compound	symmetry	functional	heat of formation [eV per atom]
Al₂Mg₂Se₅	P3̄m1, no. 164	r²SCAN+rVV10	-1.2
ZrTh₂Ca₃P₆	C2/m, no. 12	DFT-r2SCAN	-1.6
BiRaFr	Pnma, no. 62	r²SCAN+rVV10	-0.8
PdSb₂O₆	P321, no. 150	DFT-r2SCAN	-1.1